DFT results

When O-site N in monoclinic HfO2 (No. 14) (oxygen site having 3 hafnium neighbours, mean distance 2.08 Å, excess of spin-up over spin-down worth 0 μB at charge +3 and 1 μB at charge +2, charge +3 relaxed to a metastable form) is calculated with HISS (remark: one charge is never the lowest (negative U); a lower electronic state was found; such values missed their lab check), the emission width at 0 K (electron capture at charge +3) is 0.63 eV. When a gain peak (mostly the O-H stretch of weakly hydrogen-bonded OH bonded to Si) in the infrared difference spectrum (after less before, reacting groups only, field normal to the surface, 20 cm-1 line width) of the step O-HfCl3* + N2H4 → O-HfCl2(NHNH2)* + HCl (earlier: HfCl4 binds at O-H and loses Cl as HCl) on α-cristobalite SiO2(101) surface with 4.9 single silanol groups per nm² (1.6 nm² supercell) is calculated with r²SCAN+rVV10 (remark: such values missed their lab check in r2SCAN+rVV10; the product may have lower forms), the harmonic wavenumber is 3738 cm-1. When Si (No. 227) (sheared along [-1-12] on (111), cell otherwise free to relax) is calculated with DFT-r2SCAN, the volume change (at 21% shear strain) is -1.0 %. We ran harmonic transition-state theory on r²SCAN+rVV10//rev-vdW-DF2 on the surface step N2H4* + O* → NH2NH* + OH* on an Ru(0001) slab carrying 5.9 preadsorbed O atoms per nm² (1.02 nm² surface supercell) (remark: the same calculation in rev-vdW-DF2 missed its lab check on clean surfaces' barriers) and found that its log10 of the backward rate constant in s⁻¹ (300 °C, per site at unit coverages) is 8.7. When the reaction MoCl5 → MoCl4* + Cl* at a full inhibitor layer of trimethoxy(phenyl)silane (bound by SiPh(OMe)3 → SiC9H13O3* + ½ H2; 1.3 per nm²), less one molecule per cell, on bare Mo(110) (1.54 nm² cell, gas at 10 Pa) is calculated with transition-state theory on optB88-vdW//r²SCAN+rVV10 (remark: not checked against measurements; an upper limit; with estimated vibrations), the log10 of the reaction probability per collision (400 °C) is 0.0. When a substrate-free TiO2 film (tetragonal rutile, P42/mnm) with (110) orientation and 6 layers of cations (2-by-1 cell, both faces clean) is calculated with PBEsol on r²SCAN+rVV10 geometries (remark: not checked against measurements), the surface energy (mean of both faces) is 0.55 J/m² and the magnitude of the difference between its faces' vacuum levels is 0.00 eV. We ran HSE06 (partly with r²SCAN force constants) + T-matrix and Boltzmann transport on In-site Zr in bixbyite In2O3 (No. 206) (1 × 10²⁰ cm⁻³ defects in the +1 charge state on C2 indium sites, excluding phonon scattering by free carriers) (remark: the same calculation in r2SCAN missed its lab check on dopants that give free carriers; the defect's scattering is probably a little low) and found that its lattice thermal conductivity at 200 K is 21.2 W/(m K), its lattice thermal conductivity at 400 K is 9.09 W/(m K) and its lattice thermal conductivity at 600 K is 6.11 W/(m K). We ran HSE06 on r²SCAN geometries on a Ga atom (bonded to 5 O; to 6 O without the defect; 2.32 Å from the defect) at an O vacancy holding two H (charge 0; as two H on metals; the missing O was bonded to 2 In, 1 Ga and 1 Zn; nearest metals In at 2.1 Å, Zn at 2.2 Å, Ga at 2.3 Å, In at 2.6 Å and Zn at 3.0 Å) in amorphous form of InGaZnO4 (remark: such values missed their lab check; a learned potential made the glass) and found that its quadrupole coupling C_Q of ⁷¹Ga is 21.6 MHz. When Ga-substituted Al0.75Sc0.25N in the layered hexagonal phase, kept flat, with Ga at 8.33% cation-site occupancy (epitaxial constraint: wurtzite-phase (0001), biaxial strain -3%, single quasirandom configuration, Al32Sc12Ga4N48) is calculated with DFT-PBEsol (remark: not checked against measurements), the energy relative to the wurtzite film is 509.6 meV per formula unit. When layered hexagonal (held flat) GaN with B on 4.17% of the cation sites (clamped to the wurtzite phase's (0001) plane at +3% biaxial strain, one quasi-random Ga46B2N48 cell) is calculated with r²SCAN+rVV10 (remark: not checked against measurements), the lattice constant a is 3.245 Å and the lattice constant c is 4.861 Å. We ran transition-state theory on r²SCAN+rVV10 on the reaction O-H* + AlMe2(OiPr) → O-AlMe2* + iPrOH (AlMe2(OiPr) = isopropoxodimethylaluminium) on TiN(111) covered by a complete O layer continuing the N sublattice, with H on one third of the O atoms (lateral cell area 0.93 nm², under 10 Pa of gas) (remark: this method missed its lab check on sticking probabilities; an upper limit; no saddle was found; with estimated vibrations) and found that its log10 of the net rate per site in s⁻¹, ignoring competing reactions (150 °C) is 4.4, its log10 of the net rate per site in s⁻¹, ignoring competing reactions (250 °C) is 4.3, its log10 of the net rate per site in s⁻¹, ignoring competing reactions (350 °C) is 4.3 and its log10 of the net rate per site in s⁻¹, ignoring competing reactions (450 °C) is 4.2. When a Cl atom (in Cl4Si2; bonded to Si, and to Si of the surface) of reacted Si2Cl6 (split into Cl4Si2 (on Ni and Si) and 2 × Cl (on Si)) on bare (010) surface of NiSi (space group Pnma, b < a and b < c) (adsorbate coverage of 0.89 per nm²) is calculated with PBEsol ΔSCF on r²SCAN+rVV10 geometries (remark: not checked against measurements; the thin slab distorts; the surface is metastable, as it has a lower form; other products may be lower), the core-level Cl 2p3/2 binding-energy shift (relative to Cl bonded to Si in gaseous Si2Cl6, after adding the adsorbate-free surface's work function) is -2.19 eV. When Si-site Mn in beta-Si3N4 (No. 176) (N↑ − N↓ equivalent to 3 μB at q = 0 and 4 μB at q = -1) is calculated with DFT-r2SCAN (remark: from an extrapolated curve; such barriers missed their lab check, and real ones can be far lower), the classical capture barrier from the configuration-coordinate curves (hole capture at charge -1) is 0.18 eV. We ran DFT-r2SCAN on Cl-for-Al substitution at the CSL interface of NiAl(110) and WC-type TaN(0001) (Ta-terminated) (on the highest-compression Al site, 1 solute per 1.51 nm², 13:20 surface-cell ratio, 16.1° in-plane rotation, TaN under 1.5% and -0.6% strain) (remark: not checked against measurements; an idealized interface, with no sites tried inside the TaN) and found that its segregation energy from a substitutional site in bulk NiAl (negative if bound) is -1.26 eV. When a Zn atom (bonded to 4 O; 3.47 Å from the defect) at interstitial H (charge -1; as a hydroxyl; nearest metals Zn at 2.5 Å, Zn at 2.6 Å, In at 2.6 Å, In at 2.8 Å and Ga at 2.8 Å) in amorphous phase of In-Ga-Zn-O with 2:1:1 cation stoichiometry is calculated with DFT-r2SCAN (remark: not checked against measurements; a learned potential made the glass; metals trap two of the electrons, and in HSE06 such forms are almost never as stable as charge +1; includes a lasting rearrangement of the glass; without the cell's charged background, about 0.2 eV higher per unit of positive charge; with the core hole its sign may differ), the initial-state Zn 1s binding-energy shift (relative to its element's mean in the defect-free film) is 0.05 eV and the initial-state Zn 1s binding-energy shift (relative to the same atom without the defect) is -0.05 eV. We ran transition-state theory on rev-vdW-DF2//r²SCAN+rVV10 on the reaction H* + H* → H2(g) (recombinative desorption) at two neighbouring top atoms (Ga-H and Ga-H) on H-covered GaN(0001), strained by −1.5% in its plane (0.75 ML H coverage, 1.02 nm² surface cell) (remark: r2SCAN+rVV10 missed its lab check on barriers) and found that its log10 of the rate constant of crossing the barrier in s⁻¹ (700 °C) is 1.8, its log10 of the rate constant of crossing the barrier in s⁻¹ (900 °C) is 4.0 and its log10 of the rate constant of crossing the barrier in s⁻¹ (1100 °C) is 5.5.